DFT results

CHOH* → HCO* + H* on Rh(100) by optB88-vdW//rev-vdW-DF2 (remark: the same calculation in rev-vdW-DF2 missed its lab check; further bonds break past the saddle) -> intrinsic activation energy of the surface step, from the adsorbed reactant 0.56 eV
elementary step N2O* → NO* + N* on EtCp-covered Ir(111) (1.9 EtCp nm⁻²), surface cell area 1.61 nm² by rev-vdW-DF2 (remark: this method missed its lab check on clean surfaces' barriers) -> intrinsic activation energy of the surface step, from the adsorbed reactant 0.62 eV, E_TS relative to the gas-phase reactant -0.23 eV
SiCl2CH2CHCH2* dissociation into CH2CHCH2* and SiCl2* on the Co/Si-terminated CoSi2(110) surface by RPBE//rev-vdW-DF2 -> intrinsic activation energy of the surface step, from the adsorbed reactant 1.11 eV
reaction MoCp(CO)2(NO)* → Mo(cyclo[CCHCHCHCH])(CO)2(NO)* + H* on Mo(110) precovered with 4.6 NH per nm², surface cell area 1.75 nm² by rev-vdW-DF2 (remark: this method missed its lab check on clean surfaces' barriers; an adsorbed state may be short-lived; the barrier may be far too high, as the path may not begin at the reactant's lowest pose) -> intrinsic activation energy of the surface step, from the adsorbed reactant 1.19 eV
CH2NH2(ads) → CHNH2(ads) + H(ads) on Al-terminated D023-ZrAl3(110) by RPBE//rev-vdW-DF2 -> intrinsic activation energy of the surface step, from the adsorbed reactant 1.62 eV
elementary step AlI* → Al* + I* on the Al-terminated (100) surface of NiAl by rev-vdW-DF2 (remark: this method missed its lab check) -> intrinsic activation energy of the surface step, from the adsorbed reactant 0.22 eV, E_TS relative to the gas-phase reactant -2.53 eV
the reaction PCH3* → CH3* + P* on Cu(111) by rev-vdW-DF2 (remark: this method missed its lab check) -> intrinsic activation energy of the surface step, from the adsorbed reactant 1.27 eV
the reaction Ru(EtCp)(dmpd)* → Ru(dmpd)* + (EtCp)* on Ru(10-15) precovered with 1.2 (EtCp) per nm², 1.69 nm² cell, dmpd: 2,4-dimethylpentadienyl by optB88-vdW//rev-vdW-DF2 (remark: the same calculation in rev-vdW-DF2 missed its lab check on clean surfaces' barriers; the barrier may be far too high, as the path may not begin at the reactant's lowest pose; the saddle is mainly another motion than the bond's breaking) -> intrinsic activation energy of the surface step, from the adsorbed reactant 1.27 eV, E_TS relative to the gas-phase reactant -2.60 eV
reaction Cu(dmap)2* → Cu(dmap)* + dmap* on Al-terminated θ-CuAl2(001), dmap: 1-dimethylamino-2-propoxide by optB88-vdW//rev-vdW-DF2 (remark: the same calculation in rev-vdW-DF2 missed its lab check; a bond is so stretched that an adsorbate may be little more than its pieces) -> intrinsic activation energy of the surface step, from the adsorbed reactant 0.15 eV
reaction SiH3CH3* → CH3* + SiH3* on Si-terminated TaSi2(10-12) precovered with 3.9 N(CH3)2 per nm², surface cell area 1.53 nm² by r2SCAN+rVV10//rev-vdW-DF2 (remark: the same calculation in rev-vdW-DF2 missed its lab check on clean surfaces' barriers; an adsorbed state may be short-lived; the layer rearranges into a higher form than its reference, and a lower one may exist; only an estimate, as no saddle converged) -> intrinsic activation energy of the surface step, from the adsorbed reactant 2.23 eV
F loss from TiF4* to give TiF3* and F* on the Al-terminated (110) facet of Al3Ti already carrying 17.1 H adatoms per nm², surface cell area 1.4 nm² by rev-vdW-DF2 (remark: this method missed its lab check on clean surfaces' barriers; the layer rearranges into a higher form than its reference, and a lower one may exist; the search may have missed a lower arrangement of the layer) -> intrinsic activation energy of the surface step, from the adsorbed reactant 0.41 eV, E_TS relative to the gas-phase reactant -0.59 eV
the reaction Ti(N(CH3)2)2(NH3)(Cp)* → Ti(N(CH3)2)(NH3)(Cp)* + N(CH3)2* on N/Ti-terminated TiN(100) by optB88-vdW//rev-vdW-DF2 (remark: the same calculation in rev-vdW-DF2 missed its lab check; the barrier may be too low, as DFT didn't follow the whole path) -> intrinsic activation energy of the surface step, from the adsorbed reactant 0.54 eV
SiH3N(CH3)2(ad) → SiH2N(CH3)2(ad) + H(ad) on NiSi(111) (Ni/Si-terminated) with dmap precoverage 1.9 nm⁻², 1.54 nm² cell, dmap: 1-dimethylamino-2-propoxide by RPBE//rev-vdW-DF2 (remark: an adsorbed state may be short-lived; the layer has a lower arrangement that the search missed) -> intrinsic activation energy of the surface step, from the adsorbed reactant 0.33 eV
reaction Al(Me-amd)Cl2* → Al(Me-amd)Cl* + Cl* on Al-terminated Ni2Al3(10-11), Me-amd: N,N'-dimethylacetamidinate by r2SCAN+rVV10//rev-vdW-DF2 (remark: the same calculation in rev-vdW-DF2 missed its lab check; the barrier may be far too high, as the path may not begin at the reactant's lowest pose) -> intrinsic activation energy of the surface step, from the adsorbed reactant 0.69 eV, E_TS relative to the gas-phase reactant -2.19 eV
dissociation of adsorbed SiBr2N(CH3)2 into adsorbed SiBrN(CH3)2 and Br on Si/Ti-terminated C54 TiSi2(131) (a < b < c setting) by r2SCAN+rVV10//rev-vdW-DF2 (remark: the same calculation in rev-vdW-DF2 missed its lab check; a bond is so stretched that an adsorbate may be little more than its pieces; the path may not begin at the reactant's pose; the top lies below the separated reactants or products) -> intrinsic activation energy of the surface step, from the adsorbed reactant -0.01 eV
reaction Sc(acac)2* → Sc(CH3C(O)CHC(CH2)O)(acac)* + H* on Sc/Si-terminated ScSi(010) (axes c < a < b), acac: acetylacetonate by rev-vdW-DF2 (remark: this method missed its lab check) -> intrinsic activation energy of the surface step, from the adsorbed reactant 0.81 eV